Simulation summary

F_O in a stack of (001)-oriented m-HfO$_{2}$ between (111)-oriented TiN electrodes, within the monoclinic HfO$_{2}$ layer, d = 8.4 Å from the electrode's outermost plane, interface 1, 3 Hf neighbours, 6.3×10¹³ cm^-2 by r2SCAN (remark: one site in one model; not checked against measurements) => formation energy at the electrode's Fermi level (against F2 molecules and O2 molecules) 0.87 eV
extra H atom at an interstitial site in an amorphous ZrO$_{2}$ stack between TiN(001) electrodes, O-enriched by 5.2 per nm², interface 1, 2.7 Å on the electrode side, density per area 8.6×10¹³ cm⁻² by HSE06 (remark: one site in one model; not checked against measurements) => formation energy at the electrode's Fermi level (against H2 molecules) 2.41 eV